## MgZn₃Si₄N₈ [R3̄m]
SevenNet-l3i5 (machine-learned potential) results
formation energy from the elements: -0.50 eV/atom

## LiTi₂O₄ [I4₁/amd], neutral lithium vacancy, supercell size: 28 atoms
GGA-PBEsol results
average outward breathing displacement of the defect's nearest neighbours: 0.049 Å
maximum displacement of a host atom from its unrelaxed position: 0.049 Å

## AgCu₃O₂ [R3̄m], lithium substitutional on silver, 1 out of 4
GGA-PBE results
substitution energy: -2.39 eV

## FeCo2Ni [P4/mmm], (110) surface, 3.5 Å film
GGA-PBEsol results
workfunction: 4.76 eV

## Fe2CoNi [Imm2], (100) surface, 6.2 Å film
r²SCAN results
remark: doubtful: it includes the strain energy of another functional's geometry
γ_surf: 2.19 J/m²

## VTaC₂ [P4/mmm], neutral nitrogen interstitial, 32-atom supercell, elemental reference states
GGA-PBEsol results
formation enthalpy: 3.68 eV

## KFe₂As₂ [I4/mmm], (101) surface, film thickness 3.6 Å
GGA-PBE results
γ_surf: 0.79 J/m²

## PdCrSb₂, slab model of the (101̄0) surface, roughly 7 Å in thickness, outermost Sb sites occupied by Si
GGA-PBE results
workfunction: 4.42 eV

## WSSe [P3m1], sheet, 2 layers
GGA-PBE results
remark: doubtful
average electron effective mass: 0.60 m₀

## Ca₂PbO₄ [Pbam], (010) surface, film thickness 9.7 Å
HSE06@PBE results
ionization potential: 6.19 eV

## zinc-blende CdSe [F4̄3m], (110) surface, film thickness 11.0 Å
HSE06@PBE results
ionization potential: 6.24 eV
expt.: CdSe (phase not stated): ionisation energy = 6.62 eV (single crystal, (110) face, 1x1 surface)

## Sb₄Se₃STe₂ [Pm]
LDA results
remark: doubtful: it includes the strain energy of another functional's geometry
formation energy from the elements: -0.18 eV/atom